| compound | space group | case | functional | theoretical smallest direct gap [eV] |
|---|---|---|---|---|
| SnGeO2 | #129 | ε_[100] = +1%, uniaxial | HSE06 | 2.657 |
| Sn5CdS6 (tin cadmium sulfide) | #12 | in the unit cell of Pb5CdS6 | GW (G0W0 from r2SCAN) | 0.829 |